| crystal | case | method | remark | harmonic wavenumber [cm-1] |
|---|---|---|---|---|
| Si(100)-(2×1), with one OH and one H on each dimer, and every OH on the same side of the row | band of the N-C stretch of CH3 bonded to N (mixed with the N-C stretch of CH2 bonded to C and N; C-C stretch of CH3 bonded to C; the higher in wavenumber of 2 such; one mode per cell) at the reacting site after the step O-H* + Hf(NEtMe)4 → O-Hf(NEtMe)3* + HNEtMe, 1.2 nm² cell | rev-vdW-DF2 | the product may have lower forms | 1115 |